Simulation summary

aqueous [WO(C2H3O2)(OH)2(H2O)2] complex, distorted octahedral, doublet, ligand bound by 1 carboxyl O; ligand, in any protonation state: acetate by ωB97M-V/SMD//B3LYP-D4 with no outer waters => q_IAO(W) 1.90 e, net IAO charge of the acetate ligand -0.54 e, mean net charge per inner-sphere water molecule in the intrinsic atomic orbital basis 0.13 e, ⟨q_IAO⟩ of the OH ligands -0.46 e, IAO-derived charge on the oxo (=O) ligand -0.68 e, charge of the most positive hydrogen atom in the intrinsic atomic orbital basis 0.437 e
aqueous [WCl(OH)5]²⁻, octahedral, triplet by ωB97M-V/SMD//B3LYP-D4 with no outer waters => q_IAO(W) 1.63 e, intrinsic atomic orbital (IAO) partial charge of the Cl ligand -0.67 e, ⟨q_IAO⟩ of the OH ligands -0.59 e, charge of the most positive hydrogen atom in the intrinsic atomic orbital basis 0.373 e, unpaired spin population on the W atom 1.85